{"formula": "monoclinic Cm(SO4)(OH)", "sg": "P2_1/c", "xc": "DFT-r2SCAN", "nearest neighbours (H–O) [Å]": 0.97, "nearest neighbours (S–O) [Å]": 1.46, "nearest neighbours (Cm–O) [Å]": 2.37}